First-principles data

crystal; symmetry; method; remark; result
Sn4Pb2SiC; I-4; SevenNet-l3i5 (machine-learned potential); -; "Voigt–Reuss–Hill shear modulus 7.46 GPa; Hill Young's modulus EH 21.13 GPa; highest Γ-point phonon frequency of the simulation cell 351.0 1/cm; Poisson's ratio from the Hill-averaged bulk and shear moduli 0.416; polycrystalline longitudinal sound velocity 2.811 km/s; polycrystalline transverse sound velocity 1.068 km/s"
Ta2NbCN2; Pm; PET-OMAD-S (machine-learned potential); -; "Voigt–Reuss–Hill shear modulus 159.4 GPa; Hill Young's modulus EH 402.7 GPa; Poisson's ratio from the Hill-averaged bulk and shear moduli 0.263; polycrystalline longitudinal sound velocity 6.448 km/s; polycrystalline transverse sound velocity 3.658 km/s; Debye temperature from elastic wave velocities 536.6 K"
Nb3Ru6In2Ga; Immm; PET-OMAD-S (machine-learned potential); -; "Voigt–Reuss–Hill shear modulus 108.5 GPa; Hill Young's modulus EH 280.1 GPa; highest Γ-point phonon frequency of the simulation cell 244.5 1/cm; NbRu2Ga–NbRu2In mixing energy (Fm-3m endmembers as reference) 4.835 meV/atom; Poisson's ratio from the Hill-averaged bulk and shear moduli 0.290; polycrystalline longitudinal sound velocity 5.842 km/s"
K2HfRuO6; Fm-3m; PBEsol; doubtful; "Voigt–Reuss–Hill shear modulus 105.4 GPa; Hill Young's modulus EH 263.2 GPa; elastic constant C11 386.9 GPa; elastic constant C12 68.44 GPa; elastic constant C44 79.47 GPa; Poisson's ratio from the Hill-averaged bulk and shear moduli 0.249"
Au4S4IBr3; P1; rVV10; -; "Voigt–Reuss–Hill shear modulus 12.69 GPa; Hill Young's modulus EH 32.89 GPa; highest Γ-point phonon frequency of the simulation cell 385.2 1/cm; AuSBr–AuSI mixing energy (P-1 endmembers as reference) 0.248 meV/atom; Poisson's ratio from the Hill-averaged bulk and shear moduli 0.296; polycrystalline longitudinal sound velocity 2.561 km/s"
GaAl2SbAs2; Imm2; PBEsol; -; "Voigt–Reuss–Hill shear modulus 36.33 GPa; Hill Young's modulus EH 91.75 GPa; Poisson's ratio from the Hill-averaged bulk and shear moduli 0.263; theoretical Vickers hardness (Hv, empirical model) 5.486 GPa; polycrystalline longitudinal sound velocity 5.056 km/s"
AlGeTe3; P-31m; rVV10; -; "Voigt–Reuss–Hill shear modulus 14.43 GPa; Hill Young's modulus EH 37.14 GPa; elastic constant C11 82.49 GPa; elastic constant C12 26.68 GPa; elastic constant C13 10.93 GPa"
BSi2As; I-42d; SOGGA; -; "Voigt–Reuss–Hill shear modulus 81.66 GPa; Hill Young's modulus EH 198.0 GPa; elastic constant C11 198.4 GPa; elastic constant C12 71.98 GPa; elastic constant C13 74.80 GPa; elastic constant C33 191.7 GPa"
Ti2AgCuAl2; P-6m2; EAM (force field); doubtful: it relaxed to a cell whose proportions differ from the given one's by over 8%; "Voigt–Reuss–Hill shear modulus 20.86 GPa; Hill Young's modulus EH 57.92 GPa; elastic constant C11 117.8 GPa; elastic constant C12 73.72 GPa; elastic constant C13 54.16 GPa; elastic constant C33 185.9 GPa"
Ag2ZnGeTe4; I-4; PBEsol; -; "Voigt–Reuss–Hill shear modulus 17.27 GPa; Hill Young's modulus EH 46.38 GPa; elastic constant C11 64.84 GPa; elastic constant C12 42.26 GPa; elastic constant C13 41.99 GPa; elastic constant C33 60.61 GPa"
ordered Cd0.2Zn0.8S0.6Se0.4; R3m; PET-OMAD-S (machine-learned potential); -; "Voigt–Reuss–Hill shear modulus 26.95 GPa; Hill Young's modulus EH 71.16 GPa; elastic constant C11 102.2 GPa; elastic constant C12 50.31 GPa; elastic constant C13 40.63 GPa; elastic constant C33 128.2 GPa"
NaIn3P2Se2; P-4m2; MACE-MPA-0 (machine-learned potential); -; "Voigt–Reuss–Hill shear modulus 7.23 GPa; Hill Young's modulus EH 20.40 GPa; elastic constant C11 72.52 GPa; elastic constant C12 18.86 GPa; elastic constant C13 30.30 GPa; elastic constant C33 45.49 GPa"